Simulation summary

orthorhombic Zn₄Pd₄La₃ (space group Immm) by linear response in r2SCAN => EPC constant λ (r2SCAN, SOC-corrected where applicable) 0.51